| compound | case | functional | remark | barrier to the t-phase [meV per formula unit] |
|---|---|---|---|---|
| polar o-HfO2 with 18.8% of the cations replaced by Eu and 4.69% of the O sites left vacant as compensation | stress-free, one Hf26Eu6O61 SQS, homogeneous ferroelectric reversal along the tetragonal-mediated path | r2SCAN+rVV10 | not checked against measurements; the polar phase is strongly distorted; a more distorted form of the stress-free polar phase is lower; the tetragonal structure is distorted; the reversed state isn't stable | 5.6 |
| polar o-ZrO2 with 12.5% of the cations replaced by Gd and 3.12% of the O sites left vacant as compensation | uniform switching through the tetragonal structure, (111) film, ε_biax = 0%, one quasirandom Zr28Gd4O62 cell | r2SCAN+rVV10 | not checked against measurements; a more distorted form of the stress-free polar phase is lower; the reversed state isn't stable | 5.4 |